Simulation summary

At the MACE-MPA-0 (machine-learned potential) level, intermetallic LaPtIn<sub>3</sub> (Fmm2, no. 42) shows a volume of 25.2 Å³ per atom.

According to HSE06, AlGa<sub>3</sub>As<sub>3</sub>Sb (R3m, no. 160) has an energy of formation of -0.41 eV per atom.

At the AM05 level, magnesium gallium hafnium oxide (MgGa<sub>2</sub>HfO<sub>6</sub>) (R3, no. 146) shows a mean electron mass of 0.37 electron masses.

At the GGA-PBEsol level, MgZn4Te2Se3 (P1) shows a mean electron mass of 0.10 electron masses.

At the r²SCAN level, tetragonal silicon disulfide shows a shear modulus (Hill average) of 22.09 GPa, a Young's modulus (Hill average) of 53.32 GPa, an elastic constant C11 of 59.62 GPa, an elastic constant C12 of -2.38 GPa, an elastic constant C13 of 29.51 GPa and an elastic constant C33 of 55.69 GPa.

According to GGA-PBEsol, K2Na2SiO4 (C2/m) (remark: doubtful) has a mean electronic relative permittivity of 4.135 and a long-wavelength refractive index (mean over directions) of 2.034.

According to r²SCAN, BiYO<sub>2</sub>S (P3m1, no. 156) (on the lattice of LaBiO2S) (remark: without LO-TO splitting) has a top optical phonon of 407 cm⁻¹.

According to GGA-PBEsol, LiFeI4 (I-4) (remark: not the ground state) has a lowest optical phonon at the zone centre (negative if imaginary) of 27.67 cm⁻¹.

According to PET-OMat-S (machine-learned potential), MgBe<sub>3</sub>SeTe<sub>3</sub> (R3m, no. 160) (-0.8% uniaxial strain along [0001]) has an energy relative to the unstrained cell of 0.558 meV/atom and a uniaxial stress, positive in tension of -0.899 GPa.

According to r²SCAN, barium strontium germanide (BaSrGe) (F-43m, no. 216) has an energy of formation of -0.61 eV per atom.

At the vdW-DF2 level, Al3Si (Pm-3m) (on the lattice of Al3Ge) (remark: doubtful) shows a density of states within about 0.2 eV of the Fermi level of 0.459 states/eV per atom and a mean Fermi velocity of 9.178 10⁵ m/s.

According to HSE06, intermetallic Ti<sub>3</sub>Mn (Immm, no. 71) (at 3 GPa) has a lowest optical phonon at the zone centre (negative if imaginary) of 89.98 cm⁻¹.

At the r²SCAN level, FeSn (Cmmm) shows a lattice constant a of 5.314 Å, a lattice constant b of 9.187 Å, a lattice constant c of 4.512 Å, a density of 7.897 g/cm³, a mean distance to the nearest neighbour of 2.678 Å and a mean distance from Sn to its 6 nearest neighbours of 2.703 Å.

According to HISS, Pb5Se7 (C2/m) (on the lattice of Sn5Se7) (remark: doubtful) has a calculated band gap of 0.23 eV.

According to r²SCAN, intermetallic Y<sub>2</sub>ZnFe<sub>3</sub> (R-3m, no. 166) (remark: doubtful; without LO-TO splitting) has a top optical phonon of 197 cm⁻¹.

At the EV93 level, CdHgC4N4Se2S2 (C2) shows a mean electronic relative permittivity of 3.429 and a long-wavelength refractive index (mean over directions) of 1.852.